[PBEsol] SbTe4 (P4/mcc) (remark: doubtful): density of states within about 0.2 eV of the Fermi level = 0.363 states/eV per atom
[PBEsol] InAlO3 (Pm-3m): density of states within about 0.2 eV of the Fermi level = 0.278 states/eV per atom
[PBE] Au2Zn (Fd-3m): density of states within about 0.2 eV of the Fermi level = 0.329 states/eV per atom
[PBEsol] MnCoPdNi (Pmm2), (010) biaxial strain, ε = -1%: density of states within about 0.2 eV of the Fermi level = 0.887 states/eV per atom, mean Fermi velocity = 2.609 10⁵ m/s, spin polarisation near the Fermi level = -34.02 %, largest spin moment on one atom = 3.291 μB, energy relative to the unstrained cell = 1.821 meV/atom, mean in-plane stress, positive in tension = -2.396 GPa
[PBEsol] Hf6BSnSi (P-6), lattice fixed to that of Ti6BSnSi: density of states within about 0.2 eV of the Fermi level = 0.609 states/eV per atom
[PBEsol] TiBiAl2O6 (R32): density of states within about 0.2 eV of the Fermi level = 0.342 states/eV per atom, spin polarisation near the Fermi level = 99.17 %, largest spin moment on one atom = 0.934 μB
[PBE] MnPdCo2 (P4mm), uniaxial [001] strain of +1.5%: density of states within about 0.2 eV of the Fermi level = 1.206 states/eV per atom, spin polarisation near the Fermi level = -25.37 %, largest spin moment on one atom = 3.409 μB, energy relative to the unstrained cell = 0.616 meV/atom, uniaxial stress, positive in tension = 0.942 GPa
[PBEsol] Ag6CTe (P-6m2): density of states within about 0.2 eV of the Fermi level = 0.270 states/eV per atom
[AM05] VGeSn (Fdd2): density of states within about 0.2 eV of the Fermi level = 0.702 states/eV per atom, spin polarisation near the Fermi level = 31.05 %, largest spin moment on one atom = 0.584 μB
[r2SCAN] CrW2CN2 (Amm2): density of states within about 0.2 eV of the Fermi level = 0.426 states/eV per atom
[r2SCAN] NbB2 (P6/mmm), P = 16 GPa: density of states within about 0.2 eV of the Fermi level = 0.306 states/eV per atom, mean Fermi velocity = 8.980 10⁵ m/s
[r2SCAN] HfNb2CN2 (P3m1), +3% biaxial strain in the (0001) plane, other dimensions held: density of states within about 0.2 eV of the Fermi level = 0.402 states/eV per atom